When NiCoPt2 in I-4m2 is calculated with PET-OMat-S (machine-learned potential), the ΔHf is -0.07 eV per atom.
When GeC (germanium carbide) in Pm (+1% strain along the [100] axis, no transverse cell relaxation) is calculated with DFT (PBE), the average nearest-neighbor distance ⟨dNN⟩ is 1.831 Å, the shortest bond length from Ge to its first coordination sphere is 2.048 Å and the maximum first-shell bond length around germanium is 2.233 Å.
When CuLuNCl in P3m1 is calculated with HSE06+D3(BJ), the calculated direct gap Eg,dir is 3.824 eV.
When a sheet of Sn2TiZrS8 (+4% equibiaxial in-plane strain) is calculated with PET-OMAD-S (machine-learned potential), the E_strain is 27.55 meV/atom and the average in-plane stress (tensile positive) is 2.701 N/m.
We ran PET-OMat-S (machine-learned potential) on Sn3Ge7 in R3m and found that its volume is 27.7 Å³ per atom.
We ran DFT (PBEsol) on CGeSi14 in P-4m2 and found that its volume is 18.7 Å³ per atom.
We ran LAK on TiRuSr2O6 in P4/mmm (pressure: 8 GPa) (remark: doubtful) and found that its volume is 11.9 Å³ per atom.
We ran DFT (PBE) on AlGaInP3 in Imm2 (biaxially strained by +2% in the (001) plane) and found that its lowest ω_opt(Γ) (< 0 if imaginary) is 76.50 1/cm.